Simulation summary

DFT (PBE) gives an ultrathin sheet of BrCY an a-axis length of 3.796 Å, a unit-cell edge length b of 7.043 Å, an average nearest-neighbour interatomic distance of 2.184 Å, a thickness between the outermost atoms of 6.655 Å and a Br–neighbour distance averaged over the 3 closest atoms of 2.951 Å.